Simulation summary

We ran r2SCAN+U on chromium vanadate in P2_1, #4 and found that its hole mass 3° off [101] is 2.0 m_0, its effective mass of holes in the b direction is 4.2 m_0 and its hole mass 4° off [10−1] is 4.9 m_0.

We ran r2SCAN+U on Cs3Rb2VF9 in P-1, #2 and found that its minimum V–F interatomic distance is 1.84 Å, its minimum Rb–F interatomic distance is 2.63 Å and its minimum Cs–F interatomic distance is 2.85 Å.

We ran DFT-r2SCAN on Pt2AuZn6 in C2/m, #12 and found that its R at λ = 450 nm is 58 %, its R at λ = 550 nm is 63 %, its R at λ = 633 nm is 65 % and its R at λ = 650 nm is 65 %.

When Cs2CdSnI6 in Fm-3m, #225 is calculated with r2SCAN+rVV10 shifted to the HSE06 gap, the static index of refraction (electronic only) is 2.38, the high-frequency dielectric constant ε_∞ is 5.64, the index of refraction at 589 nm is 3.10, the E_onset (direct absorption, α = 1/μm) is 1.98 eV, the theoretical energy difference ΔE (absorption onset minus band gap) is 0.91 eV and the E_onset (direct absorption, α = 10/μm) is 1.98 eV.

When Sr3Ce2HfP6 in C2/m, #12 is calculated with r2SCAN+rVV10, the mean Bader charge on strontium atoms is 1.42 e, the mean Bader charge on cerium atoms is 1.71 e, the mean Bader charge on hafnium atoms is 1.98 e and the mean Bader charge on phosphorus atoms is -1.61 e.

When Hf3Mn2Zn in P4/mmm, #123 is calculated with DFT-r2SCAN, the logarithmic volume derivative of the magnetic moment is 1.71 and the incompressibility K is 92.0 GPa.

When Sc2AgZn3 in Fmmm, #69 is calculated with DFT-r2SCAN, the bandwidth of hyperbolic dispersion is 0.00 eV and the mean imaginary part of the interband dielectric function from 800 to 2500 nm is 31.

When Ca3YMn4O12 in Pm is calculated with r2SCAN+U, the minimum Mn–O interatomic distance is 1.90 Å, the minimum Y–O interatomic distance is 2.28 Å and the minimum Ca–O interatomic distance is 2.31 Å.

When La3Cu4As4O2 in I4/mmm, #139 is calculated with DFT-r2SCAN, the B_0 is 88 GPa.

When C15H9BrClN2O3Re in P-1, #2 is calculated with r2SCAN + SOC, the SOC-induced valence-band spin splitting is 0.00 meV, the linear-in-k valence-band spin-splitting parameter is 0.00 eV Å, the magnitude of the conduction-band spin splitting is 0.00 meV and the SOC-induced spin-splitting parameter α (conduction band) is 0.00 eV Å.

We ran DFT-r2SCAN on K2CaPuO6 in Fm-3m, #225 and found that its V_zz(K) is 0.00 ×10²¹ V/m², its V_zz(Ca) is 0.00 ×10²¹ V/m², its V_zz(Pu) is 0.00 ×10²¹ V/m², its V_zz(O) is 4.99 ×10²¹ V/m², its electric field gradient asymmetry η at the oxygen nucleus is 0.00 and its modulus of the oxygen nuclear quadrupole coupling e²Qq/h is 3.09 MHz.

We ran r2SCAN+rVV10 on Ba2GeTe3 in C2/c, #15 and found that its distance to the convex hull is 134 meV atom⁻¹, its cohesive energy is 3.99 eV per atom, its D_calc is 5.22 g/cm3 and its DFT+SOC formation energy is -1.313 eV per atom.

We ran DFT-r2SCAN on barium plutonate in Pm-3m, #221 and found that its absolute local spin moment on Pu including SOC is 3.42 μB.

We ran DFT-r2SCAN on WAlSi in I4mm, #107 and found that its Im ε_inter at ħω = 3 eV is 11 and its Im ε_inter at ħω = 5 eV is 20.

When manganese tetrathiomolybdate in P-6m2, #187 is calculated with r2SCAN+rVV10, the B_0 is 48 GPa.

We ran DFT-HSE06 on C13H13FN2O3 in P-1, #2 and found that its theoretical E_g (direct) is 3.34 eV and its theoretical electronic band gap E_g with SOC included is 3.28 eV.